compound & space group & functional & result \\
\hline
Sn4La5 & C2/m & DFT (r2SCAN) & plasma frequency 1.93 eV; rms Fermi velocity 2.88 ×10⁵ m/s; resistivity times mean free path 41.0 ×10⁻¹⁶ Ω m²; lowest plasma frequency 1.34 eV; highest plasma frequency 2.35 eV; resistivity times mean free path along best axis 27.8 ×10⁻¹⁶ Ω m² \\
In4ZnBa5 & P4/mmm & DFT (r2SCAN) & interband ε2 (0.5 eV) 40; interband ε2 (0.75 eV) 32; interband ε2 (1 eV) 21; interband ε2 (1.25 eV) 17; interband ε2 (1.5 eV) 21; interband ε2 (2 eV) 14 \\
GaRuSc2C & P4/mmm & DFT (r2SCAN) & absorption of a small sphere in water (400 to 700 nm) 14 μm²/μm³; absorption of a small sphere in water (700 to 1350 nm) 6.2 μm²/μm³ \\
Al4IrNiSc2 & Amm2 & DFT (r2SCAN) & reflectance (450 nm) 48 %; reflectance (550 nm) 51 %; reflectance (633 nm) 54 %; reflectance (650 nm) 55 % \\
MoW3Se4S4 & P3m1 & hybrid DFT (HSE06) & theoretical band gap 0.84 eV \\
ScP2O7 & P2_1 & r²SCAN shifted to the HSE06 gap & refractive index at long wavelengths 2.97; electronic permittivity 8.85; refractive index at 589 nm 1.30; birefringence at long wavelengths 1.410; birefringence at 589 nm 0.227; onset of direct absorption at 1 per μm 0.54 eV \\
Co2Zr2Mg & P4/mbm & DFT (r2SCAN) & interband ε2 (3 eV) 19; interband ε2 (5 eV) 7.4 \\
BaGeP2 & I-42d & r²SCAN+rVV10 & electron effective mass 0.39 electron masses \\
Pa3CeRb4O12 & Im-3m & DFT (r2SCAN) & volume 16.9 Å³ per atom \\
Al4ZnAg3Sr2 & P-4m2 & DFT (r2SCAN) & unscreened plasma energy of free electrons 5.50 eV; least unscreened plasma energy over polarisations 4.90 eV; lowest plasmon 11.73 eV; plasmonic quality −ε1/ε2 at 633 nm 0.65; sunlight absorbed by an opaque piece 30 %; daylight through a 10 nm film 30 % \\
KCrMo2O8 & P-3m1 & hybrid DFT (HSE06) & theoretical least direct gap 4.36 eV \\
Nb3S & I-42m & DFT (r2SCAN) & colour CIELAB (L*) 82; colour CIELAB (a*) 1; colour CIELAB (b*) 1; colour CIELAB (C*) 1 \\
Ga2InRbBr8 & P-3 & r²SCAN+rVV10 & electron mass (in the ab plane) 0.49 m_e; electron mass (along c) 0.48 m_e \\
Ni3FeCa2As4 & P-4m2 & DFT (r2SCAN) & volume 16.5 Å³ per atom \\
ZnPmSbO & P4/nmm & DFT (r2SCAN) & electrons per atom (filled shells, Pm 5d) 1.4; band centre from the valence band top (filled shells, Pm 5d) -4.70 eV; electrons per atom (filled shells, Zn 3d) 10; band centre from the valence band top (filled shells, Zn 3d) -7.87 eV; electrons per atom (filled shells, Sb 5s) 1.7; band centre from the valence band top (filled shells, Sb 5s) -9.62 eV \\
HfMo2 & I4/mmm & DFT (r2SCAN) & resistivity times mean free path along worst axis 19.1 ×10⁻¹⁶ Ω m² \\
CaTiPt & P4/nmm & DFT (r2SCAN) & states at Fermi level with spin-orbit coupling 0.89 per eV per atom; cohesive energy with spin-orbit coupling 4.75 eV/atom \\
ScCuZn2 & F-43m & DFT (r2SCAN) & permittivity at 633 nm (ε1) -7.1; permittivity at 633 nm (ε2) 15 \\
MgNi2PdN & P4/mmm & DFT (r2SCAN) & theoretical band gap 0.00 eV \\
ScCa2LiSe4 & P2/m & DFT (r2SCAN) & hole mass (along b) 0.57 m_e; hole mass (along a) 0.72 m_e; hole mass (normal to the ab plane) 1.4 m_e \\
C10H22N2O4Zn & C2/c & r²SCAN+rVV10 & electrons per atom (filled shells, N 2p) 3.4; band centre from the valence band top (filled shells, N 2p) -4.39 eV; electrons per atom (filled shells, H 1s) 0.7; band centre from the valence band top (filled shells, H 1s) -4.89 eV; electrons per atom (filled shells, Zn 3d) 10; band centre from the valence band top (filled shells, Zn 3d) -4.24 eV \\
Al2MgTeS6 & C2/c & DFT (r2SCAN) & bulk over shear modulus 1.96; longitudinal sound speed 5.45 km/s; transverse sound speed 3.00 km/s; mean sound speed 3.35 km/s; Debye temperature 358 K; minimum lattice thermal conductivity 0.82 W/(m K) \\
MnO3Cl & Cmc21 & r²SCAN+rVV10 & theoretical band gap 2.03 eV \\
Rh4Mg3Si & I4/mmm & DFT (r2SCAN) & volume 13.9 Å³ per atom \\